Computed values

Crystal  Space group  Case  Functional  Remark  Result  measured
zinc-blende GaN  F-43m  +1.5% axial strain along [111] at fixed cross-section  MACE-MPA-0 (machine-learned potential)  -  lowest optical phonon at the zone centre (negative if imaginary) 480.6 cm⁻¹  -
cubic Li3Bi  Fm-3m  -  optB88-vdW  -  lowest optical phonon at the zone centre (negative if imaginary) 153.4 cm⁻¹  -
rutile MgF<sub>2</sub>  -  biaxial ε<sub>∥</sub> = -3.6%, (001) plane  DFT-LDA  -  lowest optical phonon at the zone centre (negative if imaginary) -29.83 cm⁻¹; mean electronic relative permittivity 2.071; long-wavelength refractive index (mean over directions) 1.439; birefringence (extraordinary less ordinary index) 0.021  unstrained MgF2 (P42/mnm): refractive index = 1.378 (at 1000 nm, Kodak Irtran 1), size of the birefringence = 0.012 (single crystal, at 589.3 nm); unstrained MgF2 (rutile, P42/mnm): electronic permittivity = 1.9
B4 MgO  -  -  GGA-PBEsol  -  lowest optical phonon at the zone centre (negative if imaginary) 191.8 cm⁻¹  -
ScBN<sub>2</sub>  R3m  -  SevenNet-l3i5 (machine-learned potential)  -  lowest optical phonon at the zone centre (negative if imaginary) 154.0 cm⁻¹  -
Cs2LuTa2O8  P4/mmm  -  SevenNet-0 (machine-learned potential)  -  lowest optical phonon at the zone centre (negative if imaginary) -134.6 cm⁻¹  -
half-Heusler TiPtGe  F-43m  -  AM05  -  lowest optical phonon at the zone centre (negative if imaginary) 193.4 cm⁻¹  -
TiFe<sub>2</sub>Pd  P4mm  -  EAM (force field)  doubtful: it relaxed to a cell whose proportions differ from the given one's by over 8%  lowest optical phonon at the zone centre (negative if imaginary) 146.1 cm⁻¹  -
HfZrGe<sub>2</sub>O<sub>8</sub>  P2  -  MACE-MPA-0 (machine-learned potential)  -  lowest optical phonon at the zone centre (negative if imaginary) 106.3 cm⁻¹  -
HgZnTe<sub>2</sub>  P-4m2  uniaxial strain ∥ [110]: -1.5%  PBE+D4  -  lowest optical phonon at the zone centre (negative if imaginary) -102.0 cm⁻¹  -
rock-salt NaI  -  uniaxial strain ∥ [111]: -3%  PBE+D3  -  lowest optical phonon at the zone centre (negative if imaginary) 125.2 cm⁻¹  -
CoNiAl  P3m1  -  EAM (force field)  doubtful: it relaxed to a cell whose proportions differ from the given one's by over 8%  lowest optical phonon at the zone centre (negative if imaginary) 103.2 cm⁻¹  -
Ba2ZrTiO6  Amm2  +2% biaxial strain in the (100) plane  rigid-ion Morse (force field)  doubtful  lowest optical phonon at the zone centre (negative if imaginary) 25.93 cm⁻¹  -
HfSSe  -  ultrathin sheet, +0.8% uniaxial strain along the shortest lattice vector  GGA-PBE  -  lowest optical phonon at the zone centre (negative if imaginary) 95.66 cm⁻¹  -
FeCl<sub>2</sub>  R-3m  -  DFT-LDA  -  lowest optical phonon at the zone centre (negative if imaginary) 166.1 cm⁻¹  -
MnPdPtNi  Pmmm  -  PET-OMat-S (machine-learned potential)  -  lowest optical phonon at the zone centre (negative if imaginary) 119.8 cm⁻¹  -
Zr4NbN5  R-3m  -  MACE-MPA-0 (machine-learned potential)  -  lowest optical phonon at the zone centre (negative if imaginary) 70.76 cm⁻¹  -
tetragonal CsO<sub>2</sub>  I4/mmm  biaxial ε<sub>∥</sub> = -1%, (001) plane  DFT-LDA  -  lowest optical phonon at the zone centre (negative if imaginary) 165.7 cm⁻¹  -
cryolite-type Na<sub>3</sub>ScCl<sub>6</sub>  -  -  GGA-PBE  -  lowest optical phonon at the zone centre (negative if imaginary) 28.65 cm⁻¹; mean electronic relative permittivity 2.865  -
ScGa<sub>2</sub>AlO<sub>6</sub>  R3  -  GGA-PBEsol  -  lowest optical phonon at the zone centre (negative if imaginary) 172.2 cm⁻¹; mean electronic relative permittivity 4.244; long-wavelength refractive index (mean over directions) 2.060; birefringence (extraordinary less ordinary index) -0.058  -
2H-GaAs  -  (0001) in-plane biaxial strain of +1.5%, no out-of-plane cell relaxation  GFN1-xTB (tight binding)  -  lowest optical phonon at the zone centre (negative if imaginary) 48.63 cm⁻¹  -
InGa<sub>3</sub>B<sub>2</sub>N<sub>6</sub>  P3m1  -  PET-OMAD-S (machine-learned potential)  -  lowest optical phonon at the zone centre (negative if imaginary) 62.73 cm⁻¹  -
Mg6As3P  R-3m  -  PET-MAD-S 1.6 (machine-learned potential)  -  lowest optical phonon at the zone centre (negative if imaginary) -39.86 cm⁻¹  -
Al<sub>2</sub>PAs  Cm  -  PET-OMat-S (machine-learned potential)  -  lowest optical phonon at the zone centre (negative if imaginary) 75.37 cm⁻¹  -